Calculated properties

r2SCAN+U+rVV10 run on Cr2In3Cl7 (C2/m) finished: mean In Bader volume = 29.8 Å³, mean Cr Bader volume = 10.8 Å³, mean Cl Bader volume = 27.1 Å³
r2SCAN meta-GGA run on Y2Ir5B2 (R-3m) finished: mean Y Bader volume = 14.0 Å³, mean Ir Bader volume = 18.7 Å³, mean B Bader volume = 6.5 Å³
r2SCAN+U+rVV10 run on ordered VI0.5Br2.5 (P1) finished: electron DOS effective mass = 19 m0, effective conduction band density of states (300 K) = 2.2e+21 cm^-3, energy separation to the next conduction band of the same spin = 0.01 eV, hole eff. mass = 4.7 m0, mh* (DOS) = 6.9 m0, effective valence band density of states (300 K) = 4.6e+20 cm^-3
r2SCAN meta-GGA run on AlNi9Fe2 (P4/mmm) finished: absorption cross section per unit volume of a small sphere in water from 400 to 700 nm = 12 μm²/μm³, absorption cross section per unit volume of a small sphere in water from 700 to 1350 nm = 3.5 μm²/μm³